tetradymite (Bi2Te2S) / r2SCAN+rVV10 / mean Bader charge on bismuth atoms 0.95 e / mean Bader charge on tellurium atoms -0.45 e / mean Bader charge on sulfur atoms -1.00 e
monoclinic Sr2NiRhO5 [Cc] / r2SCAN+U / mean Bader charge on strontium atoms 1.59 e / mean Bader charge on nickel atoms 1.27 e / mean Bader charge on rhodium atoms 1.45 e / mean Bader charge on oxygen atoms -1.18 e
monoclinic K2Na2Gd4Nb2O13 [C2/c] / r2SCAN meta-GGA / mean Bader charge on potassium atoms 0.84 e / mean Bader charge on sodium atoms 0.87 e / mean Bader charge on gadolinium atoms 2.16 e / mean Bader charge on niobium atoms 2.70 e / mean Bader charge on oxygen atoms -1.34 e
ZrTiMnIr [F-43m] / r2SCAN meta-GGA / mean Bader charge on zirconium atoms 1.54 e / mean Bader charge on titanium atoms 1.41 e / mean Bader charge on manganese atoms -0.54 e / mean Bader charge on iridium atoms -2.42 e
LiInSe2 [R-3m] / r2SCAN meta-GGA / mean Bader charge on lithium atoms 0.91 e / mean Bader charge on indium atoms 1.28 e / mean Bader charge on selenium atoms -1.09 e
tetragonal Sr2Pd4Zn3Ge [P-4m2] / r2SCAN meta-GGA / mean Bader charge on strontium atoms 1.42 e / mean Bader charge on palladium atoms -0.81 e / mean Bader charge on zinc atoms 0.15 e / mean Bader charge on germanium atoms -0.06 e
RbTiSnCl6 [C2] / r2SCAN+U+rVV10 / mean Bader charge on rubidium atoms 0.89 e / mean Bader charge on titanium atoms 1.93 e / mean Bader charge on tin atoms 1.35 e / mean Bader charge on chlorine atoms -0.69 e
monoclinic Pt3AgZn6 [P2_1/m] / r2SCAN meta-GGA / mean Bader charge on platinum atoms -0.85 e / mean Bader charge on silver atoms -0.20 e / mean Bader charge on zinc atoms 0.46 e
rhombohedral LaPd2Cu [R-3m] / r2SCAN meta-GGA / mean Bader charge on lanthanum atoms 1.58 e / mean Bader charge on palladium atoms -0.75 e / mean Bader charge on copper atoms -0.07 e
Hf2MoCo3 [P63/mmc] / r2SCAN meta-GGA / mean Bader charge on hafnium atoms 1.40 e / mean Bader charge on molybdenum atoms -0.47 e / mean Bader charge on cobalt atoms -0.77 e
monoclinic La8CuSi2 [C2/m] / r2SCAN meta-GGA / mean Bader charge on lanthanum atoms 0.69 e / mean Bader charge on copper atoms -1.68 e / mean Bader charge on silicon atoms -1.93 e
orthorhombic Cs2CdZnP2 [Ibam] / r2SCAN+rVV10 / mean Bader charge on cesium atoms 0.69 e / mean Bader charge on cadmium atoms 0.52 e / mean Bader charge on zinc atoms 0.61 e / mean Bader charge on phosphorus atoms -1.25 e
orthorhombic LaPt4In [Cmmm] / r2SCAN meta-GGA / mean Bader charge on lanthanum atoms 1.73 e / mean Bader charge on platinum atoms -0.63 e / mean Bader charge on indium atoms 0.77 e
rhombohedral Er2Rh3Si [R-3m] / r2SCAN meta-GGA / mean Bader charge on erbium atoms 1.51 e / mean Bader charge on rhodium atoms -1.06 e / mean Bader charge on silicon atoms 0.16 e
hexagonal Ba2Ag3Sn6 [P-62m] / r2SCAN meta-GGA / mean Bader charge on barium atoms 1.26 e / mean Bader charge on silver atoms -0.55 e / mean Bader charge on tin atoms -0.14 e
tetragonal Sc9In2Ga [P4/mmm] / r2SCAN meta-GGA / mean Bader charge on scandium atoms 0.84 e / mean Bader charge on indium atoms -2.42 e / mean Bader charge on gallium atoms -2.39 e
monoclinic Tl2CoCr2Se6 [C2/m] / r2SCAN meta-GGA / mean Bader charge on thallium atoms 0.60 e / mean Bader charge on cobalt atoms 0.65 e / mean Bader charge on chromium atoms 1.24 e / mean Bader charge on selenium atoms -0.72 e
Rb2TiBr5Cl [I4mm] / r2SCAN+rVV10 / mean Bader charge on rubidium atoms 0.87 e / mean Bader charge on titanium atoms 1.98 e / mean Bader charge on bromine atoms -0.61 e / mean Bader charge on chlorine atoms -0.65 e
trigonal LiNpCu2P2 [P-3m1] / r2SCAN meta-GGA / mean Bader charge on lithium atoms 0.86 e / mean Bader charge on neptunium atoms 1.55 e / mean Bader charge on copper atoms 0.05 e / mean Bader charge on phosphorus atoms -1.25 e
monoclinic La2ScGaO6 [P2_1/c] / r2SCAN meta-GGA / mean Bader charge on lanthanum atoms 2.14 e / mean Bader charge on scandium atoms 2.06 e / mean Bader charge on gallium atoms 1.99 e / mean Bader charge on oxygen atoms -1.39 e
tetragonal Sr2ZnAl7 [P-4m2] / r2SCAN meta-GGA / mean Bader charge on strontium atoms 1.33 e / mean Bader charge on zinc atoms -0.76 e / mean Bader charge on aluminum atoms -0.27 e
trigonal CaPdTeO6 [P-31c] / r2SCAN meta-GGA / mean Bader charge on calcium atoms 1.68 e / mean Bader charge on palladium atoms 1.53 e / mean Bader charge on tellurium atoms 3.39 e / mean Bader charge on oxygen atoms -1.10 e
monoclinic Rb2LiVI6 [C2/m] / r2SCAN+U+rVV10 / mean Bader charge on rubidium atoms 0.85 e / mean Bader charge on lithium atoms 0.91 e / mean Bader charge on vanadium atoms 1.47 e / mean Bader charge on iodine atoms -0.68 e
hexagonal La2RuRh3 [P6_3/mmc] / r2SCAN meta-GGA / mean Bader charge on lanthanum atoms 1.33 e / mean Bader charge on ruthenium atoms -0.46 e / mean Bader charge on rhodium atoms -0.73 e
Ag3Au4Al2 [C2/m] / r2SCAN meta-GGA / mean Bader charge on silver atoms 0.07 e / mean Bader charge on gold atoms -0.90 e / mean Bader charge on aluminum atoms 1.70 e
rhombohedral Ga2S3 [R-3m] / r2SCAN+rVV10 / mean Bader charge on gallium atoms 1.35 e / mean Bader charge on sulfur atoms -0.90 e
orthorhombic RbCeAgSe3 [Cmcm] / r2SCAN+rVV10 / mean Bader charge on rubidium atoms 0.81 e / mean Bader charge on silver atoms 0.17 e / mean Bader charge on cerium atoms 1.83 e / mean Bader charge on selenium atoms -0.94 e
hexagonal Fe6Ge2P [P-62m] / r2SCAN meta-GGA / mean Bader charge on iron atoms 0.30 e / mean Bader charge on germanium atoms -0.46 e / mean Bader charge on phosphorus atoms -0.87 e
orthorhombic V3PdN [Cmcm] / r2SCAN meta-GGA / mean Bader charge on vanadium atoms 1.06 e / mean Bader charge on palladium atoms -1.38 e / mean Bader charge on nitrogen atoms -1.79 e
tetragonal CrPd3Pt12 [P4/mmm] / r2SCAN meta-GGA / mean Bader charge on chromium atoms 1.22 e / mean Bader charge on palladium atoms 0.18 e / mean Bader charge on platinum atoms -0.15 e
rhombohedral MgHf2Rh4Sn [R-3m] / r2SCAN meta-GGA / mean Bader charge on magnesium atoms 1.59 e / mean Bader charge on hafnium atoms 1.70 e / mean Bader charge on rhodium atoms -1.33 e / mean Bader charge on tin atoms 0.35 e
tetragonal VFePd2 [P4/mmm] / r2SCAN meta-GGA / mean Bader charge on vanadium atoms 1.09 e / mean Bader charge on iron atoms 0.36 e / mean Bader charge on palladium atoms -0.73 e